{"compound": "α-cristobalite SiO2(101) slab with single (Q3) silanols at a coverage of 4.9 nm⁻²", "system": "surface O atom (bonded to Si, and to Hf of the adsorbate; 0.3 Å below the adsorbate-free surface's top heavy atom) beside the adsorbed product of the step O-HfCl3* + H → O-HfCl2* + HCl (earlier: HfCl4 binds at O-H and loses Cl as HCl), coverage 0.61 per nm²", "method": "r²SCAN on r²SCAN+rVV10 geometries", "remark": "the product may have lower forms", "Bader charge of O (ground state) [e]": -1.46, "Bader charge of O (with the core hole, counting its charge) [e]": -0.83}
{"compound": "clean β-Ga2O3(010) surface", "system": "surface O atom (bonded to Ga, and to Si of the adsorbate; 1.2 Å above the adsorbate-free surface's top heavy atom) beside reacted Si2Cl6 (split into Cl4Si2 (on O) and 2 × Cl (on Ga)), coverage 0.73 per nm²", "method": "r²SCAN on r²SCAN+rVV10 geometries", "remark": "the surface is metastable, as it has a lower form; other products may be lower", "Bader charge of O (ground state) [e]": -1.45, "Bader charge of O (with the core hole, counting its charge) [e]": -0.84}
{"compound": "bare monoclinic HfO2(001)", "system": "surface O atom (bonded to 4 Hf; 2.7 Å below the adsorbate-free surface's top heavy atom) beside reacted XeF2 (split into Xe (on Hf) and 2 × F (on Hf)), coverage 0.95 per nm²", "method": "r²SCAN on r²SCAN+rVV10 geometries", "remark": "the surface is metastable, as it has a lower form; other products may be lower", "Bader charge of O (ground state) [e]": -1.35, "Bader charge of O (with the core hole, counting its charge) [e]": -0.82}
{"compound": "hydroxyl-covered monoclinic ZrO2(-111) with a bridging OH density of 4.5 × 10¹⁴ cm⁻²", "system": "surface O atom (bonded to 3 Zr, and to B of the adsorbate; 1.0 Å below the adsorbate-free surface's top heavy atom) beside the adsorbed product of the step O-H* + BCl3 → O-BCl2* + HCl, coverage 0.75 per nm²", "method": "r²SCAN on r²SCAN+rVV10 geometries", "remark": "the product may have lower forms", "Bader charge of O (ground state) [e]": -1.51, "Bader charge of O (with the core hole, counting its charge) [e]": -0.91}
{"compound": "Ir(111)-(2×2) with 0.25 ML of O in fcc sites", "system": "surface O atom (bonded to Ir, and to Ti of the adsorbate; 0.8 Å above the adsorbate-free surface's top heavy atom) beside intact adsorbed TiI4, coverage 0.98 per nm²", "method": "r²SCAN on r²SCAN+rVV10 geometries", "remark": "at best metastable, as a reacted form is lower; a bond of the surface opens", "Bader charge of O (ground state) [e]": -0.90, "Bader charge of O (with the core hole, counting its charge) [e]": -0.65}
{"compound": "HfZrO4", "space_group": "Pc", "system": "Sc on Hf's site next to Sr on Hf's site, polar orthorhombic phase, Hf and Zr in alternate (001) planes, charge -1", "method": "DFT (r2SCAN)", "Bader charge of O (mean over 2 atoms 3.0 Å from the defect's centre) [e]": -1.33, "Bader charge of O (mean over 2 atoms 3.5 Å from the defect's centre) [e]": -1.33, "Bader charge of O (one atom 3.7 Å from the defect's centre) [e]": -1.33, "Bader charge of O (one atom 3.8 Å from the defect's centre) [e]": -1.35, "Bader charge of O (mean over 2 atoms 4.2 Å from the defect's centre) [e]": -1.33}
{"compound": "(0001)-oriented wurtzite-phase ZnO, surface-hydroxylated to 5.6 bridging OH groups/nm²", "system": "surface O atom (bonded to Zn, and to Sn of the adsorbate; 0.5 Å above the adsorbate-free surface's top heavy atom) beside the adsorbed product of the step O-H* + SnBr4 → O-SnBr3* + HBr, coverage 0.92 per nm²", "method": "r²SCAN on r²SCAN+rVV10 geometries", "remark": "the slab has an unscreened polarization field; the product may have lower forms", "Bader charge of O (ground state) [e]": -1.16, "Bader charge of O (with the core hole, counting its charge) [e]": -0.74}